Computed values

[DFT (PBE)] hexagonal Si2TiW (space group P-6m2, hexagonal), molybdenum on the tungsten site (Mo_W), substituted fraction x = 1/9: energy of substitution = -0.39 eV
[MACE-MPA-0 (machine-learned potential)] alpha-N4Si3, carbon on the nitrogen site (C_N) (site 4 of 4), substituted fraction x = 1/16: energy of substitution = 3.08 eV
[r2SCAN meta-GGA] ScAl3C3 (space group P63/mmc), Sn substituting for Al (4-fold site), 1 in 24 (remark: doubtful): energy of substitution = 2.66 eV
[PBE+D3(BJ)] CdI2-type HfS2, antimony on the hafnium site (Sb_Hf), biaxial ε∥ = +3% on (0001), doping level 1/9: energy of substitution = 4.48 eV